DFT results

Calculations on initially bare Nb(110), after adsorbing 3.3 N per nm² (0.92 nm² cell) with RPBE//r²SCAN+rVV10 (remark: r2SCAN+rVV10 missed its lab check on level shifts) yield a work function Φ of 4.10 eV and a modification-induced work function change, ΔΦ of -0.28 eV.

With rev-vdW-DF2, we obtain for an adlayer of NiCp on Al-terminated NiAl(100) (lateral cell area: 1.49 nm²) a Φ(θ = 4.7 nm⁻²) of 3.98 eV and an adsorbate Bader charge, averaged over the adlayer, at 4.7 adsorbates/nm² of -1.38 e.

Calculations on an unsupported nanowire of diameter 0.44 nm with its axis along [110], made of Ru2Al3 (I4/mmm) (5 atoms/cell, cell formula Al3Ru2) with PBEsol on rescaled r²SCAN geometries (remark: this method missed its lab check on elements' work functions) yield a work function of 4.48 eV.

With PBEsol on rescaled r²SCAN geometries, we obtain for a free-standing 0.58 nm diameter [2-1-10] nanowire of Pd2Al3 (P-3m1) (7 atoms per repeat, as Al4Pd3) (remark: this method missed its lab check on elements' work functions) a work function of 4.30 eV.

Calculations on F adsorbed on clean Au(100), coverage 8.9 nm⁻² (A = 1.34 nm² per surface cell) with RPBE//r²SCAN+rVV10 (remark: a rebuilt layer, which a real surface needn't reach; r2SCAN+rVV10 missed its lab check on level shifts) yield a work function Φ of 6.41 eV and a modification-induced work function change, ΔΦ of 1.56 eV.

Calculations on a free-standing 2.94 nm thick (110) film of MoSi2 (I4/mmm) (13 atomic layers, with 5.6 O atoms/nm² adsorbed in an ordered layer on the top face) with RPBE on rescaled r²SCAN geometries (remark: this method missed its lab check on elements' work functions) yield a (Φ_top + Φ_bottom)/2 of 4.27 eV.

With r2SCAN meta-GGA, we obtain for an unsupported nanowire of diameter 2.41 nm with its axis along [111], made of Al (aluminium) (Fm-3m) (199 atoms/cell) (remark: this method missed its lab check on elements' work functions) a work function of 4.11 eV.

With PBEsol on rescaled r²SCAN geometries, we obtain for an unsupported nanowire of diameter 0.97 nm with its axis along [2-1-10], made of VSi2 (vanadium disilicide) (P6_222) (27 atoms/cell, cell formula V9Si18) (remark: this method missed its lab check on elements' work functions; partly reconstructed from the ideal cut) a work function of 4.51 eV.